Calculated properties

When Ti5WMn4 (#123) (at 8 GPa) is calculated with LDA, the density of states within about 0.2 eV of the Fermi level is 1.091 states/eV per atom.
When B2 NbRu is calculated with r²SCAN+SOC, the density of states within about 0.2 eV of the Fermi level is 1.568 states/eV per atom.
When ZnPbTi4N2 (#187) is calculated with r²SCAN-L, the density of states within about 0.2 eV of the Fermi level is 0.609 states/eV per atom.
When Nb4Mo3Ru2 (#164) is calculated with LDA, the density of states within about 0.2 eV of the Fermi level is 0.664 states/eV per atom.
When MnCoPd2Ni2 (P2/m) is calculated with PBEsol, the density of states within about 0.2 eV of the Fermi level is 1.112 states/eV per atom, the spin polarisation near the Fermi level is -26.72 % and the largest spin moment on one atom is 3.226 μB.
When BaTiSe3 (P63/mmc) is calculated with LAK (remark: doubtful), the density of states within about 0.2 eV of the Fermi level is 0.196 states/eV per atom.
We ran LDA on AgCuBi (#139) and found that its density of states within about 0.2 eV of the Fermi level is 0.423 states/eV per atom.
We ran rev-vdW-DF2 on Ta2VW3 (P4/mmm) and found that its density of states within about 0.2 eV of the Fermi level is 0.787 states/eV per atom.